crystal; symmetry; system; functional; E_surf [J m⁻²]
(100)-oriented monoclinic AlGa₂In₂N₅ surface; C2, No. 5; 7.4 Å thick; PBEsol; 2.44
Cu2InSn; Pmmn; (001) surface, 14.3 Å film; r2SCAN+D3(BJ); 1.20
(110)-oriented tetragonal CuAg₉ surface; P4/mmm, No. 123; 8.1 Å thick; EAM (force field); 0.95
(110)-oriented tetragonal Cu₇Ag₂ surface; I4/mmm, No. 139; 3.9 Å thick; MEAM (force field); 1.17